Simulation summary

According to DFT-r2SCAN, half-Heusler PdSnTi has an elastic constant C11 of 186 GPa, an elastic constant C12 of 104 GPa and an elastic constant C44 of 63.3 GPa.